Computed values

Zr3NbN4 in R-3m, (11-20) surface, 4.8 Å film by DFT-HSE06 (remark: doubtful: it includes the strain energy of another functional's geometry) => surface energy 2.80 J/m²
trigonal ordered Hg0.5Zn0.5Se0.25Te0.75(11-20) surface in P3m1, trigonal, 10.9 Å film by DFT-HSE06 => ionization potential 5.60 eV
orthorhombic MoRhP(010) surface in Pnma, orthorhombic, 3.9 Å film by HISS (remark: doubtful: it includes the strain energy of another functional's geometry) => surface energy 2.55 J/m²
hexagonal Y3PtIn5(10-10) surface in P-62m, hexagonal, 6.4 Å film by DFT (LDA) (remark: doubtful: it includes the strain energy of another functional's geometry) => surface energy 1.31 J/m²
hexagonal CaRh3Sn2 in P6mm, hexagonal, La on the Ca site (LaCa), 1 in 6 by DFT-PBEsol => density of states within about 0.4 eV of the Fermi level 0.498 states/eV per atom
tetragonal TaNb2Si2(100) surface in P4/mbm, tetragonal, 13.4 Å film by rev-vdW-DF2 => calculated band gap 0.00 eV
monoclinic Ca2Sn3O8 in C2/m, monoclinic, Ga on the Sn site (GaSn) (site 1 of 2), 1 in 6 by DFT-PBEsol => calculated widest gap near the Fermi level 2.631 eV, calculated gap between filled and empty levels 0.000 eV
trigonal MoVS3Se in P3m1, trigonal, neutral Mo vacancy defect (Va_{Mo}) (next to 6 S), 36-atom cell by r2SCAN+D3(BJ) => mean outward shift of the defect site's first shell of neighbours 0.021 Å, largest shift of a host atom 0.326 Å